When a surface O atom (bonded to Hf, and to Al of the adsorbate; 0.1 Å below the adsorbate-free surface's top heavy atom) beside the adsorbed product of the step O-H* + AlMe2(OiPr) → O-AlMe(OiPr)* + CH4 on a-HfO₂ (6.7 OH/nm²) (areal coverage of 0.84 per square nanometer) is calculated with r2SCAN on r2SCAN+rVV10 geometries (remark: one small patch, and a learned potential made the glass; the product may have lower forms), the ground-state Bader charge of O is -1.42 e and the Bader charge on core-ionised O, counting the hole's positive charge is -0.81 e.